Hg<sub>4</sub>Te<sub>3</sub>Se (P-43m) by LDA → lattice parameter a 6.364 Å, density ρ 8.143 g/cm^3, avg. NN distance r<sub>NN</sub> 2.714 Å, minimum first-shell distance around Se 2.671 Å, largest Se–ligand distance in the first coordination shell 2.671 Å
LiBaLaTeO6 (F-43m), at 4 GPa by r2SCAN → volume per atom 12.4 Å3/atom